crystal, space group, functional, largest local spin magnetic moment μ_spin [Bohr magnetons], largest absolute orbital contribution to an atom's magnetic moment [Bohr magnetons]
Rb2NiCl5, No. 107, PBEsol+SOC, 0.651, 0.091